Calculated properties

Q: What does PBEsol ΔSCF on r2SCAN geometries give for Ta at the Hf position next to C at the O position in HfZrO4 (hafnium zirconium oxide) (space group #7) (polar orthorhombic phase, Hf and Zr in alternate (001) planes, charge +3, on the O site with 2 Hf at 2.04 to 2.13 Å and 1 Zr at 2.17 Å, atom: Ta with 6 O at 1.96 to 2.20 Å and 1 C at 2.04 Å, part of the defect) (remark: such values missed their lab check, which had only other elements; the frozen core may make Ta's shifts 10 to 20% too large)?
A: The Ta 4f XPS chemical shift vs. Ta on the Hf site (q = +1) is -0.57 eV.